We ran PBEsol+DMFT on Ba<sub>2</sub>CuNiO<sub>4</sub> in #12 ((001) plane strained biaxially by -2%) and found that its computed band gap is 1.2 eV.